Simulation summary

compound  case  theory  remark  result
aminated monoclinic HfO2(001), with 3.8 bridging NH2 and 3.8 bridging OH per nm²  O atom (in C6O6W; bonded to C, and to Hf of the surface) of reacted W(CO)6 (turned into C6H2NO6W (with NH2 from the slab, on Hf)), coverage 0.95 per nm²  r2SCAN on r2SCAN+rVV10 geometries  the surface is metastable, as it has a lower form; other products may be lower  Bader charge of O (ground state) -1.22 e; Bader charge of O (with the core hole, counting its charge) -0.76 e; adsorbate's gain of Bader electrons with the core hole (which overstates the charge transfer) 0.14
t-ZrO2 (100) slab in vacuum (P42/nmc, 8 cation layers)  indexed on a 3.6 × 3.6 × 5.2 Å cell, with 1 NH3 taken up on each face per 37 Å² cell  r2SCAN+rVV10  not checked against measurements; it may have no barrier to the lower form; sensitive to the arrangement of H; only metastable; the k-mesh can miss a band edge  ionisation energy (mean of both faces) 5.67 eV; electron affinity (mean of both faces) 1.76 eV; calculated band gap (counting any surface states) 3.92 eV